BEEF-vdW on rev-vdW-DF2 geometries run on bare Ni(111), ordered monolayer of the carboxylic acid C12H24O2 (R-COOH → RCOO* + ½ H2, R = undecyl) (remark: not checked against measurements; a small difference, which magnifies errors) finished: reaction energy per added molecule (on going from 3.85 to 4.81 per nm², negative if favourable) = -0.9 eV, reaction energy per added molecule (on going from 4.81 to 5.50 per nm², negative if favourable) = -0.1 eV
r²SCAN+rVV10 on rev-vdW-DF2 geometries run on bare RuAl(110), ordered monolayer of the carboxylic acid C13H26O2 (R-COOH → RCOO* + ½ H2, R = dodecyl) (remark: not checked against measurements; r2SCAN+rVV10's magnetism here may be an artefact; a small difference, which magnifies errors) finished: reaction energy per added molecule (on going from 3.19 to 3.99 per nm², negative if favourable) = -2.5 eV, reaction energy per added molecule (on going from 3.99 to 5.32 per nm², negative if favourable) = -2.7 eV
r²SCAN+rVV10 on rev-vdW-DF2 geometries run on clean (100) facet of MgO, ordered monolayer of the thiol C18H38S (R-SH → RS* + H*, R = octadecyl, H* on a surface anion) (remark: not checked against measurements; a small difference, which magnifies errors; at one density or more, protons moved, so the layer isn't quite the equation's product) finished: reaction energy per added molecule (on going from 3.25 to 3.79 per nm², negative if favourable) = -1.4 eV, reaction energy per added molecule (on going from 3.79 to 4.55 per nm², negative if favourable) = -2.8 eV
rev-vdW-DF2 run on clean Re(0001) single-crystal surface, ordered monolayer of the carboxylic acid C13H26O2 (R-COOH → RCOO* + ½ H2, R = dodecyl) (remark: not checked against measurements; a small difference, which magnifies errors) finished: reaction energy per added molecule (on going from 3.81 to 4.36 per nm², negative if favourable) = -2.4 eV, reaction energy per added molecule (on going from 4.36 to 5.08 per nm², negative if favourable) = -2.0 eV
BEEF-vdW on rev-vdW-DF2 geometries run on hydroxylated rutile SnO2(110), with 4.7 terminal OH and 4.7 bridging OH per nm², ordered monolayer of the aminosilane C10H17NSi (O-H* + R-SiMe2(NMe2) → O-SiMe2R* + HNMe2, R = phenyl) (remark: not checked against measurements; sensitive to the slab's thickness; a small difference, which magnifies errors) finished: reaction energy per added molecule (on going from 2.33 to 3.11 per nm², negative if favourable) = 2.1 eV
optB88-vdW on rev-vdW-DF2 geometries run on clean α-Al2O3(1-102) surface, ordered monolayer of the thiol C6H6S (R-SH → RS* + H*, R = phenyl, H* on a surface anion) (remark: not checked against measurements; a small difference, which magnifies errors) finished: reaction energy per added molecule (on going from 2.74 to 4.11 per nm², negative if favourable) = -1.2 eV
BEEF-vdW on rev-vdW-DF2 geometries run on clean (10-10) facet of GaN, ordered monolayer of the carboxylic acid C7H6O2 (R-COOH → RCOO* + H*, R = phenyl, H* on a surface anion) (remark: not checked against measurements; a small difference, which magnifies errors) finished: reaction energy per added molecule (on going from 2.43 to 3.04 per nm², negative if favourable) = -3.6 eV, reaction energy per added molecule (on going from 3.04 to 4.06 per nm², negative if favourable) = -2.2 eV
r²SCAN+rVV10 on rev-vdW-DF2 geometries run on clean (100) facet of ZrN, ordered monolayer of the phosphonic acid C18H39O3P (R-PO(OH)2 → RPO3H* + ½ H2, R = octadecyl) (remark: not checked against measurements; a small difference, which magnifies errors) finished: reaction energy per added molecule (on going from 3.18 to 3.82 per nm², negative if favourable) = -6.6 eV, reaction energy per added molecule (on going from 3.82 to 4.77 per nm², negative if favourable) = -5.1 eV